Computed values

1. dissociation of adsorbed H2O into OH* and H* on Ir(211) bearing 1.6 hexafluoroacetylacetonate per nm², 1.82 nm² cell, hfac: hexafluoroacetylacetonate: RPBE//rev-vdW-DF2 (remark: the clean surface's cell may differ in width) coverage-induced shift of the transition-state energy from its clean-surface value, both relative to the gas phase 0.06 eV
2. the reaction Rh(acac)(cod)* → Rh(cod)* + acac* on Rh(111) precovered with 10.2 Si per nm², 1.57 nm² cell, acac: acetylacetonate, cod: 1,5-cyclooctadiene: RPBE//rev-vdW-DF2 (remark: only an estimate, as no saddle converged; it binds differently on the clean surface; the clean surface's value is doubtful) coverage-induced shift of the transition-state energy from its clean-surface value, both relative to the gas phase -1.68 eV